DFT results

PBEsol run on ordered AgAl0.5Ga0.5S0.5Se1.5 in P1 finished: elastic-constant Debye temperature TD = 214.8 K
r2SCAN run on Zn5Ir6Al in Immm finished: elastic-constant Debye temperature TD = 362.2 K
r2SCAN run on CoNi2Sn8 in P-1 finished: elastic-constant Debye temperature TD = 238.3 K
r2SCAN run on ordered Y2Se0.5Te2.5 in C2/m finished: elastic-constant Debye temperature TD = 200.1 K
PBEsol run on Cs3RhClF5 in Cm finished: elastic-constant Debye temperature TD = 126.4 K
r2SCAN run on Ba2SrPbS4 in P2/m finished: elastic-constant Debye temperature TD = 257.0 K
PBEsol run on BaTiP2 in R-3m finished: elastic-constant Debye temperature TD = 345.5 K
HSE06 run on Hf2Mn in I4/mmm, on the lattice of Ta2Mn finished: elastic-constant Debye temperature TD = 343.5 K
PBEsol run on ordered Cd0.25Hg0.25Zn0.5Se in Pm finished: elastic-constant Debye temperature TD = 206.0 K
r2SCAN run on TaPtCoZn in F-43m (remark: not the ground state) finished: elastic-constant Debye temperature TD = 307.3 K
PET-MAD-S 1.6 (machine-learned potential) run on Ga2InP2As in Pmm2 finished: elastic-constant Debye temperature TD = 336.6 K
vdW-DF3-opt1 run on CsCN in Pmmn finished: elastic-constant Debye temperature TD = 111.0 K
PBEsol run on Cd2GeTe4 in I-42m finished: elastic-constant Debye temperature TD = 146.8 K
r2SCAN run on Mg2CuScS4 in I-42m finished: elastic-constant Debye temperature TD = 316.0 K
PBEsol run on RbMg3CdP3 in Pmm2 finished: elastic-constant Debye temperature TD = 261.0 K
SOGGA run on TiF3 in Pm-3m finished: elastic-constant Debye temperature TD = 543.5 K
HSE06 run on WFeIr2 in P4/mmm finished: elastic-constant Debye temperature TD = 486.7 K
vdW-DF2 run on YPtP in P-6m2 finished: elastic-constant Debye temperature TD = 240.2 K
PBEsol run on Ba5Sb2OS in P4/mmm finished: elastic-constant Debye temperature TD = 209.3 K
PBEsol run on Rb2K2CdP2 in R-3m finished: elastic-constant Debye temperature TD = 170.0 K
r2SCAN run on Sc5Pb4 in C2/m finished: elastic-constant Debye temperature TD = 238.3 K
PBEsol run on ordered In0.25Al0.75P0.75As0.25 in P3m1 finished: elastic-constant Debye temperature TD = 398.9 K
r2SCAN run on TaNiSi2 in Cmcm, using the ZrNiSi2 cell parameters finished: elastic-constant Debye temperature TD = 323.8 K
LDA run on ordered ScTe0.5S0.5 in P4/mmm finished: elastic-constant Debye temperature TD = 348.9 K
r2SCAN run on ordered Si0.5Sn0.5 in P6_3mc finished: elastic-constant Debye temperature TD = 337.2 K
AM05 run on TeSe in P1 finished: elastic-constant Debye temperature TD = 184.4 K
PBEsol run on TaRhCo2 in P4/mmm finished: elastic-constant Debye temperature TD = 482.7 K
PBEsol run on ordered Cd0.75Mg0.25S0.25Se0.75 in P3m1 finished: elastic-constant Debye temperature TD = 198.2 K
r2SCAN run on Ca2MgO3 in P-3m1 finished: elastic-constant Debye temperature TD = 702.6 K
r2SCAN run on MoSn2 in Fddd finished: elastic-constant Debye temperature TD = 338.3 K
PBEsol run on Ag2CaI4 in C2/m finished: elastic-constant Debye temperature TD = 101.3 K
r2SCAN run on Hf4Pt3Ag in Pm finished: elastic-constant Debye temperature TD = 218.2 K